Formula & Case & Theory & Hirshfeld charge on Sb [e] & Hirshfeld atomic charge of the terminal H on the Sb centre [e] & Hirshfeld charge on each isopropyl ligand [e] & Hirshfeld N_α − N_β for the Sb atom & Hirshfeld spin population on the terminal H atom bonded to the central Sb & Hirshfeld spin population on each isopropyl ligand \\
\hline
gaseous SbH(iPr)2⁺ & doublet, cation of: hydridodiisopropylantimony & ωB97X-D3(BJ) & 0.59 & 0.01 & 0.19 & 0.70 & 0.04 & 0.12 \\